| crystal | symmetry | system | method | remark | result |
|---|---|---|---|---|---|
| CuAu-ordered CuInS2 | P-4m2, No. 115 | Cr atom occupying an In lattice site, 1 in 8 | PBEsol+DMFT | - | maximum long-time d-shell magnetic moment in the paramagnetic phase 3.748 μB; largest instantaneous d-shell magnetic moment 3.913 μB |
| Sr3CaSn2O8 | Amm2 | - | SevenNet-l3i5 (machine-learned potential) | - | V/N 15 Å3/atom |
| B20 PtAl | P213 | (001) surface, 7.3 Å film | vdW-DF2 | doubtful: it includes the strain energy of another functional's geometry | surface energy 1.0 J/m^2 |
| CaLa4Te5 | I4/mmm | (110) surface, 12.7 Å film | HSE06 | doubtful: it includes the strain energy of another functional's geometry | surface energy 0.4 J/m^2 |
| Ga2Al3BAs6 | Cm, No. 8 | neutral Ga self-interstitial, 72-atom cell | PBEsol | - | total spin magnetic moment of the cell 1 μB; max. atomic spin moment m_s 0.071 μB |
| Y4ScS4 | I4/m | (100) surface, 8.4 Å film | HISS | doubtful: it includes the strain energy of another functional's geometry | surface energy 0.9 J/m^2 |
| YPt2Cu2 | I4/mmm, No. 139 | - | r2SCAN | - | length of lattice vector a 3.771 Å; c lattice constant 12.11 Å; crystallographic density D_x 11.70 g cm⁻³; avg. NN distance r_NN 2.629 Å; smallest interatomic separation 2.542 Å |
| ordered Ba0.5Sr0.5AgZn(11-20) slab | P-3m1, No. 164 | 9.2 Å film | optB88-vdW | doubtful: it includes the strain energy of another functional's geometry | surface energy 0.9 J/m^2 |
| LiBa2AgP2 | P-6m2, No. 187 | - | SevenNet-0+D3(BJ) (machine-learned potential) | - | c44 19.22 GPa; Poisson's ratio (Hill) 0.310; aggregate compressional wave velocity V_P 4.141 km s⁻¹; polycrystalline shear wave velocity 2.174 km s⁻¹; Debye temperature derived from elastic moduli 246.9 K |
| VCoSi | R-3m | (11-20) surface, 7.5 Å film | GAM | doubtful | max. atomic spin moment m_s 2.258 μB |
| In2PAs | Cm | neutral P vacancy (site 2 of 4), 32-atom cell, from the pure elements | N12 | doubtful: it includes the strain energy of another functional's geometry | energy of formation 2.6 eV |
| Na2TlBiI6 | R3 | neutral H interstitial, 30-atom cell | r2SCAN | - | max. displacement of host atoms 0.602 Å |
| La3Mn2N5(100) slab | Immm, No. 71 | 7.2 Å film | BEEF-vdW | not the ground state | work function 3.1 eV |
| CaNi2(10-10) slab | P63/mmc, No. 194 | 13.0 Å film | HSE06 | - | work function 2.8 eV |
| Ge5Te6 | C2/m, No. 12 | - | PBEsol | without LO-TO splitting | ω_max(Γ) 178 cm-1 |
| ScInSe2(11-20) slab | R3m, No. 160 | 5.7 Å film | PBEsol | - | VBM depth below vacuum 4.8 eV |